Simulation summary

crystal, case, method, remark, ΔE_sw (switching barrier) [meV per formula unit]
Te-doped polar orthorhombic Hf0.5Zr0.5O2 (Pca2₁) with Te on 12.5% of cation sites, "zero stress, single Hf14Zr14Te4O64 SQS, lowest-energy unconstrained switching path found, 32 f.u. reversed", r2SCAN+rVV10, not checked against measurements, 59.2